Relaxed structures from a DFT study of these cases:
- trimethoxy(propyl)silane adsorbed on bare Co(0001)
- the reaction Si(nPr)(OMe)3 → Si(nPr)(OMe)2* + OMe* (Si(nPr)(OMe)3 = trimethoxy(propyl)silane) on bare Co(0001)
- the reaction Si(nPr)(OMe)3 → C6H15O3Si* + H* (by C-H scission; Si(nPr)(OMe)3 = trimethoxy(propyl)silane) on bare Co(0001)

They can include metastable forms and reference structures, such as a clean host or a free molecule. Learned potentials proposed many of the starting structures, and made any amorphous part.

A slab (C6Co112H16O3Si, net moment 200.5 μB), relaxed in r2SCAN+rVV10 with the first 56 atoms held:
138
Lattice="13.0347 0 0 -6.5174 11.2884 0 0 0 27.5" pbc="T T F"
Co 3.724 0.538 6
Co 10.242 0.538 6
Co -0.466 1.344 6
Co 6.052 1.344 6
Co 1.862 2.15 6
Co 8.38 2.15 6
Co 4.19 2.956 6
Co 10.707 2.956 6
Co 0 3.763 6
Co 6.517 3.763 6
Co 2.328 4.569 6
Co 8.845 4.569 6
Co -1.862 5.375 6
Co 4.655 5.375 6
Co 0.466 6.182 6
Co 6.983 6.182 6
Co -3.724 6.988 6
Co 2.793 6.988 6
Co -1.397 7.794 6
Co 5.121 7.794 6
Co 0.931 8.601 6
Co 7.448 8.601 6
Co -3.259 9.407 6
Co 3.259 9.407 6
Co -0.931 10.213 6
Co 5.586 10.213 6
Co -5.121 11.02 6
Co 1.397 11.02 6
Co 5.121 0.269 8.001
Co 11.638 0.269 8.001
Co 0.931 1.075 8.001
Co 7.448 1.075 8.001
Co 3.259 1.881 8.001
Co 9.776 1.881 8.001
Co -0.931 2.688 8.001
Co 5.586 2.688 8.001
Co 1.397 3.494 8.001
Co 7.914 3.494 8.001
Co 3.724 4.3 8.001
Co 10.242 4.3 8.001
Co -0.466 5.107 8.001
Co 6.052 5.107 8.001
Co 1.862 5.913 8.001
Co 8.38 5.913 8.001
Co -2.328 6.719 8.001
Co 4.19 6.719 8.001
Co 0 7.526 8.001
Co 6.517 7.526 8.001
Co -4.19 8.332 8.001
Co 2.328 8.332 8.001
Co -1.862 9.138 8.001
Co 4.655 9.138 8.001
Co 0.466 9.945 8.001
Co 6.983 9.945 8.001
Co -3.724 10.751 8.001
Co 2.793 10.751 8.001
Co -0.476 1.348 10.047
Co -1.398 7.785 10.046
Co 0.934 8.592 10.05
Co 1.402 11.019 10.049
Co 3.728 0.544 10.126
Co 10.233 0.541 10.055
Co 6.039 1.327 10.071
Co 1.88 2.15 10.08
Co 8.374 2.157 10.052
Co 4.176 2.942 10.077
Co 10.697 2.962 10.062
Co -0.01 3.761 10.05
Co 6.512 3.761 10.051
Co 2.326 4.575 10.051
Co 8.837 4.578 10.071
Co -1.868 5.374 10.056
Co 4.657 5.371 10.056
Co 0.465 6.175 10.061
Co 6.978 6.176 10.066
Co -3.729 6.998 10.081
Co 2.796 6.987 10.059
Co 5.127 7.791 10.063
Co 7.457 8.598 10.101
Co -3.27 9.403 10.087
Co 3.26 9.405 10.058
Co -0.938 10.225 10.063
Co 5.594 10.212 10.06
Co -5.121 11.017 10.059
Co 0.9 1.103 11.943
Co -1.826 9.106 11.943
Co 11.611 0.281 11.969
Co 7.462 1.077 11.959
Co 9.771 1.892 11.987
Co -0.942 2.696 11.983
Co 5.584 2.684 11.961
Co 1.373 3.526 11.96
Co 7.91 3.494 11.983
Co 3.72 4.306 11.971
Co 10.229 4.307 11.988
Co -0.471 5.108 11.985
Co 6.038 5.084 11.989
Co 1.862 5.913 11.986
Co 8.382 5.915 12.024
Co -2.318 6.705 11.982
Co 4.19 6.718 11.983
Co 0.008 7.517 11.981
Co 6.496 7.497 12.01
Co 2.339 8.322 11.987
Co 4.648 9.13 11.974
Co 0.504 9.922 11.951
Co 6.953 9.963 12.004
Co -3.77 10.711 12.023
Co 2.797 10.751 11.982
Co 5.139 0.227 12.077
Co 3.222 1.879 12.123
Co -4.175 8.353 12.143
H 7.886 7.231 13.034
H 6.709 9.86 13.883
C -4.085 10.037 13.943
H -3.606 9.073 14.21
O -1.429 11.226 14.214
O 2.956 1.596 14.256
H 7.082 0.153 14.639
C -5.489 10.11 14.588
Si 3.488 0.078 14.662
H 6.14 1.658 14.753
H 1.963 3.314 14.778
H -5.722 11.138 14.891
C 6.135 0.585 14.966
C 2.819 2.734 15.128
H 3.719 3.35 15.061
H 7.544 8.12 15.429
C 7.353 9.147 15.752
H 5.99 0.414 16.033
H 6.331 9.197 16.132
H 2.661 2.397 16.151
O 3.464 0.126 16.303
H -5.001 9.383 16.57
H -2.533 9.403 16.583
C -2.602 10.35 17.128
H -1.618 10.586 17.54
H -3.302 10.226 17.955
